Calculated properties

Task: estimate the DFT-r2SCAN result for Zn$_2$Hg$_3$Cu$_{10}$Ge$_5$S$_{20}$(116) surface (space group #5) (remark: may be polar).
Answer: γ$_{surf}$ 0.5 J/m^2

Q: What does DFT-r2SCAN give for CsRb2SiF7 (space group P4/mbm)?
A: The bulk modulus K is 31 GPa.

Q: What does DFT-r2SCAN give for Mg in dilute solid solution in Co$_6$Ge$_2$Si (space group #38)?
A: The Mg solution energy E$_{sol}$ is 0.01 eV, the magnesium solution energy E$_{sol}$ at saturation is 0.43 eV and the Mg impurity relaxation volume Ω$_{rel}$ is 5.0 Å3.

Task: estimate the r²SCAN+rVV10 result for Ag$_2$KAsO$_4$ (space group #121).
Answer: crystallographic density D$_x$ 5.47 g/cc, decomposition energy ΔE$_d$ (compound minus competing phases) -15 meV/atom and cohesive energy E$_c$ 3.89 eV atom⁻¹

Q: What does DFT-r2SCAN give for Y5Hf3N8 (space group R-3m)?
A: The shear modulus is 155 GPa and the Young's modulus of elasticity is 374 GPa.

Task: estimate the r²SCAN+rVV10 result for the (110) surface of Ru2FeSn (space group Fm-3m).
Answer: E$_{vac}$ − E$_F$ 4.6 eV

Q: What does DFT-r2SCAN give for the (100) surface of CeGeO4 (space group I41/amd)?
A: The ionization potential (IP) is 7.4 eV.

Task: estimate the DFT-r2SCAN result for SrMgCu4 (space group F-43m).
Answer: crystallographic density D$_x$ 6.13 g/cc, decomposition energy ΔE$_d$ (compound minus competing phases) 89 meV/atom, cohesive energy E$_c$ 3.19 eV atom⁻¹ and DOS at E$_F$ 0.68 per eV per atom

Task: estimate the DFT-r2SCAN result for AlAgMg$_2$(100) surface (space group #63).
Answer: γ$_{surf}$ 0.9 J/m^2

Task: estimate the r²SCAN+rVV10 result for VSe$_5$ (space group #2).
Answer: computed smallest direct gap 0.95 eV

Task: estimate the an optimally tuned hybrid with spin-orbit coupling result for La$_2$SiO$_4$Se (space group #57).
Answer: computed band gap E$_g$ 4.5 eV

Q: What does DFT-r2SCAN give for Ba4Lu6O13 (space group Iba2)?
A: The shear modulus is 56 GPa and the Young's modulus of elasticity is 144 GPa.

Q: What does r²SCAN+rVV10 give for TcIr8 (space group I4/mmm)?
A: The shear modulus is 250 GPa and the Young's modulus of elasticity is 618 GPa.

Q: What does DFT-r2SCAN give for M-fergusonite TaSmO$_4$?
A: The E$_{form}$ is -3.5 eV atom⁻¹.

Q: What does r²SCANh give for Ti$_7$Mg$_{16}$SiO$_{32}$ (space group #5)?
A: The volume per atom is 10 Å³/atom.

Q: What does DFT-r2SCAN give for ZrHfSb (space group #139)?
A: The crystallographic density D$_x$ is 9.71 g/cc, the decomposition energy ΔE$_d$ (compound minus competing phases) is -5 meV/atom, the cohesive energy E$_c$ is 5.52 eV atom⁻¹ and the DOS at E$_F$ is 0.57 per eV per atom.